Computed values

Task: estimate the LC-ωPBE result for SiSSe (P2<sub>1</sub>/c).
Answer: E<sub>onset</sub> (α = 10 μm⁻¹) 9.136 eV, R at 589 nm 9.202 %, real part of the complex refractive index at 589 nm 1.871, optical extinction coefficient at a wavelength of 589 nm 0.000, real part of the complex refractive index at 193 nm 2.071 and optical extinction coefficient at a wavelength of 193 nm 0.000

Task: estimate the r2SCAN result for KSbN<sub>2</sub> (Fd-3m).
Answer: E<sub>onset</sub> (α = 10 μm⁻¹) 2.457 eV, R at 589 nm 17.66 %, real part of the complex refractive index at 589 nm 2.411, optical extinction coefficient at a wavelength of 589 nm 0.279, real part of the complex refractive index at 193 nm 1.885 and optical extinction coefficient at a wavelength of 193 nm 0.817

Task: estimate the HSE06 result for Ca<sub>3</sub>In<sub>2</sub>O<sub>6</sub> (I4/mmm).
Answer: E<sub>onset</sub> (α = 10 μm⁻¹) 5.132 eV, R at 589 nm 9.214 %, real part of the complex refractive index at 589 nm 1.872, optical extinction coefficient at a wavelength of 589 nm 0.000, real part of the complex refractive index at 193 nm 2.186 and optical extinction coefficient at a wavelength of 193 nm 0.314

Task: estimate the DD-r2SCANH result for Na<sub>2</sub>LiAsSe<sub>4</sub> (I-4).
Answer: E<sub>onset</sub> (α = 10 μm⁻¹) 3.532 eV, R at 589 nm 16.11 %, real part of the complex refractive index at 589 nm 2.341, optical extinction coefficient at a wavelength of 589 nm 0.000, real part of the complex refractive index at 193 nm 2.279 and optical extinction coefficient at a wavelength of 193 nm 1.514

Task: estimate the PBEsol result for Bi<sub>2</sub>LaAlO<sub>6</sub> (R3).
Answer: E<sub>onset</sub> (α = 10 μm⁻¹) 2.967 eV, R at 589 nm 22.12 %, real part of the complex refractive index at 589 nm 2.776, optical extinction coefficient at a wavelength of 589 nm 0.000, real part of the complex refractive index at 193 nm 1.948 and optical extinction coefficient at a wavelength of 193 nm 1.596

Task: estimate the r2SCAN result for K2SBr3Cl3 (Fmm2).
Answer: E<sub>onset</sub> (α = 10 μm⁻¹) 2.216 eV, R at 589 nm 27.96 %, real part of the complex refractive index at 589 nm 3.236, optical extinction coefficient at a wavelength of 589 nm 0.149, real part of the complex refractive index at 193 nm 1.458 and optical extinction coefficient at a wavelength of 193 nm 0.039

Q: What does Hartree-Fock give for CuGa<sub>4</sub>AlTe<sub>8</sub> (P-42m) (uniaxial ε_[001] = +3%, ε<sub>⊥</sub> = 0)?
A: The E<sub>onset</sub> (α = 10 μm⁻¹) is 6.599 eV, the R at 589 nm is 13.95 %, the real part of the complex refractive index at 589 nm is 2.192, the optical extinction coefficient at a wavelength of 589 nm is 0.000, the real part of the complex refractive index at 193 nm is 2.865 and the optical extinction coefficient at a wavelength of 193 nm is 0.007.

Q: What does r2SCAN give for Y2Ga4ScAlN8 (Amm2)?
A: The E<sub>onset</sub> (α = 10 μm⁻¹) is 3.493 eV, the R at 589 nm is 20.28 %, the real part of the complex refractive index at 589 nm is 2.639, the optical extinction coefficient at a wavelength of 589 nm is 0.000, the real part of the complex refractive index at 193 nm is 2.305 and the optical extinction coefficient at a wavelength of 193 nm is 1.738.

Q: What does HSE06 give for hexagonal tungsten disilicide (P6<sub>2</sub>22) (-1% uniaxial deformation along [0001])?
A: The E<sub>onset</sub> (α = 10 μm⁻¹) is 1.517 eV, the R at 589 nm is 52.86 %, the real part of the complex refractive index at 589 nm is 5.886, the optical extinction coefficient at a wavelength of 589 nm is 1.591, the real part of the complex refractive index at 193 nm is 2.972 and the optical extinction coefficient at a wavelength of 193 nm is 3.793.
Experiment gives unstrained WSi2 (C11b, I4/mmm) a refractive index of 1.073 (single crystal, at 193.7 nm, along c, reflectivity and ellipsometry).

Q: What does r2SCAN+rVV10 give for NaZnI3 (C2/m)?
A: The E<sub>onset</sub> (α = 10 μm⁻¹) is 3.561 eV, the R at 589 nm is 13.77 %, the real part of the complex refractive index at 589 nm is 2.180, the optical extinction coefficient at a wavelength of 589 nm is 0.000, the real part of the complex refractive index at 193 nm is 2.450 and the optical extinction coefficient at a wavelength of 193 nm is 1.510.

Task: estimate the QSGW result for LaF3 (P63/mmc) (+1% uniaxial strain along [0001]).
Answer: E<sub>onset</sub> (α = 10 μm⁻¹) 13.07 eV, R at 589 nm 4.367 %, real part of the complex refractive index at 589 nm 1.528, optical extinction coefficient at a wavelength of 589 nm 0.000, real part of the complex refractive index at 193 nm 1.579 and optical extinction coefficient at a wavelength of 193 nm 0.000
In the lab, unstrained LaF3 (P-3c1) shows a refractive index of 1.639 (single crystal, at 325 nm, 300 K).

Q: What does HSE06 give for SrPbMgH<sub>6</sub> (P3m1) ([0001], [1-100] shear strain component = +1.2%)?
A: The E<sub>onset</sub> (α = 10 μm⁻¹) is 3.622 eV, the R at 589 nm is 19.80 %, the real part of the complex refractive index at 589 nm is 2.603, the optical extinction coefficient at a wavelength of 589 nm is 0.000, the real part of the complex refractive index at 193 nm is 1.564 and the optical extinction coefficient at a wavelength of 193 nm is 1.754.

Task: estimate the PBEsol result for cinnabar CdTe (P3121) (+2.4% shear strain between [11-20] and [0001]).
Answer: E<sub>onset</sub> (α = 10 μm⁻¹) 2.078 eV, R at 589 nm 43.20 %, real part of the complex refractive index at 589 nm 4.774, optical extinction coefficient at a wavelength of 589 nm 0.530, real part of the complex refractive index at 193 nm 1.081 and optical extinction coefficient at a wavelength of 193 nm 1.966
Experiment gives unstrained CdTe (zincblende, F-43m) a refractive index of 2.8 (300 K).

Task: estimate the r2SCAN result for Rb2Ag2ZrSe4 (C222) (at 1 GPa).
Answer: E<sub>onset</sub> (α = 10 μm⁻¹) 2.874 eV, R at 589 nm 20.33 %, real part of the complex refractive index at 589 nm 2.642, optical extinction coefficient at a wavelength of 589 nm 0.000, real part of the complex refractive index at 193 nm 1.907 and optical extinction coefficient at a wavelength of 193 nm 1.058

Task: estimate the HSE06 result for tetragonal tungstic oxide (P4/ncc) (uniaxial ε_[001] = +1.5%, ε<sub>⊥</sub> = 0).
Answer: E<sub>onset</sub> (α = 10 μm⁻¹) 3.011 eV, real part of the complex refractive index at 589 nm 2.656, real part of the complex refractive index at 193 nm 1.744 and optical extinction coefficient at a wavelength of 193 nm 1.956
In experiments on unstrained WO3 (P21/c), the refractive index is 2.3.

Q: What does r2SCANh give for Au<sub>2</sub>CdSiS<sub>3</sub>Se (Cm)?
A: The E<sub>onset</sub> (α = 10 μm⁻¹) is 3.171 eV, the R at 589 nm is 23.50 %, the real part of the complex refractive index at 589 nm is 2.881, the optical extinction coefficient at a wavelength of 589 nm is 0.037, the real part of the complex refractive index at 193 nm is 2.160 and the optical extinction coefficient at a wavelength of 193 nm is 1.586.